a-InGaZnO4 (cooling rate 270 K/ps), O atom (bonded to 2 In, 1 Ga and 1 Zn; 2.44 Å from the defect) at interstitial H (charge -1; as H on metal; nearest metals Ga at 1.7 Å, Zn at 1.8 Å, Zn at 2.6 Å, In at 3.0 Å and Ga at 3.1 Å) by DFT (r2SCAN) (remark: not checked against measurements; a learned potential made the glass; usually not the lowest form at this charge; without the cell's charged background, about 0.2 eV higher per unit of positive charge; with the core hole its sign may differ) → initial-state O 1s core-level shift (CLS) from the mean O binding energy in the defect-free film 0.33 eV, O 1s binding energy shift without final-state effects, relative to the same atom in the absence of the defect -0.43 eV
amorphous oxide of In and Ga in the atomic ratio 1:1, O atom (bonded to 2 In and 1 Ga; 3.83 Å from the defect) at interstitial H (charge +1; as a hydroxyl; nearest metals In at 2.7 Å, In at 2.7 Å, In at 2.9 Å, Ga at 2.9 Å and In at 3.0 Å) by DFT (r2SCAN) (remark: not checked against measurements; a learned potential made the glass; without the cell's charged background, about 0.2 eV higher per unit of positive charge; with the core hole its sign may differ) → initial-state O 1s core-level shift (CLS) from the mean O binding energy in the defect-free film -0.53 eV, O 1s binding energy shift without final-state effects, relative to the same atom in the absence of the defect 0.08 eV